Simulation summary

With r²SCAN, we obtain for an O atom (bonded to 1 In, 1 Ga and 1 Zn; 2.96 Å from the defect) at an O vacancy (charge +2; the missing O was bonded to 3 In and 1 Zn; nearest metals In at 2.4 Å, In at 2.6 Å, Zn at 2.8 Å, In at 3.2 Å and Zn at 3.3 Å) in low-density amorphous InGaZnO$_4$ (5.24 g/cm³) (remark: such values missed their lab check; a learned potential made the glass; includes a lasting rearrangement of the glass) a C_Q(¹⁷O) of 4.92 MHz and a quadrupolar asymmetry of 0.27.